Simulation summary

Crystal, Theory, Height of Rh above the clean surface's top atoms [Å], Displacement of Rh from the lattice site [Å], Distance from Rh to the nearest Si [Å], Distance from Rh to the nearest Ti [Å], Bader charge of Rh [e], Largest displacement of a host atom [Å]
Rh in place of one Ti atom 0.2 Å below the Si/Ti-terminated Ti5Si3(0001) surface, rev-vdW-DF2, -0.42, 0.24, 2.41, 2.85, -1.08, 0.15